## the 180° domain wall on (11-20) in wurtzite Al0.667Lu0.333N, the armchair inversion boundary, one random arrangement of 240 sites
HSE06 on r2SCAN+rVV10 geometries results
remark: not checked against measurements
DW energy: 224 mJ/m²
mean domain-wall motion barrier (rigid planar wall, one step): 169 mJ/m²